Computed values

According to HSEsol, V$_4$MoPt$_5$(110) surface (P4/mmm, No. 123) (7.6 Å thick layer) has a calculated band gap of 0.00 eV.
According to DFT (PBEsol), the (010) surface of TiNiCu2 (P21/m) (3.8 Å film) has a specific surface energy of 1.98 J/m^2.
At the DFT-LDA level, SbP (antimony phosphide) (P-1, No. 2) shows a density of states within about 0.2 eV of the Fermi energy of 0.189 states/eV per atom and an average v$_F$ of 9.141 10⁵ m/s.
According to r2SCAN meta-GGA, a substitutional Hf impurity at the Y site (Hf$_\text{Y}$) in Y$_2$CoS$_2$Te$_2$O$_{14}$ (P-1, No. 2) (site fraction 1/4) has a net spin magnetic moment per cell of 5 μB and a largest on-site spin moment of 2.629 μB.
According to DFT (PBEsol), Ti$_3$Ru (Fm-3m, No. 225) has a density of states within about 0.2 eV of the Fermi energy of 1.658 states/eV per atom, an average v$_F$ of 3.058 10⁵ m/s, a spin polarization ratio near the Fermi energy of -6.57 %, a G$_{VRH}$ of 44.14 GPa, a Hill-averaged Young's modulus of 120.1 GPa and a C$_{11}$ of 209.0 GPa.
According to r2SCAN+rVV10, a substitutional vanadium impurity at the Ni site in rhombohedral perovskite LaNiO$_3$ (site fraction 1/8) (remark: doubtful) has a density of states within about 0.4 eV of the Fermi energy of 0.111 states/eV per atom.
At the r2SCAN+SOC level, MgAgCu$_2$ (I4/mmm, No. 139) shows a density of states within about 0.2 eV of the Fermi energy of 0.285 states/eV per atom and an average v$_F$ of 11.84 10⁵ m/s.
According to PET-MAD-S 1.6 (machine-learned potential), Ti$_2$InN(11-20) surface (R3m, No. 160) (7.6 Å thick layer) has a specific surface energy of 2.02 J/m^2.
According to rVV10, FePd$_2$O$_6$ (P-31m, No. 162) (remark: doubtful) has a formation energy of -0.74 eV atom⁻¹.
According to SOGGA, a substitutional S impurity at the B site (S$_\text{B}$) (9-fold site) in Ba$_2$Pd$_5$B$_4$ (C2/m, No. 12) (site fraction 1/12) has a density of states within about 0.4 eV of the Fermi energy of 0.308 states/eV per atom.
According to DFT (PBEsol), Ni$_4$Cu (I4/mmm, No. 139) has a density of states within about 0.4 eV of the Fermi energy of 1.363 states/eV per atom, a spin polarization ratio near the Fermi energy of -56.62 %, a G$_{VRH}$ of 95.49 GPa, a Hill-averaged Young's modulus of 249.8 GPa, a largest on-site spin moment of 0.642 μB and a VRH Poisson's ratio of 0.308.
According to DFT (PBEsol), a (001) slab of HgSe (mercury selenide) (Pmmn, No. 59) (6.4 Å thick layer) has a CBM depth below vacuum of 4.59 eV.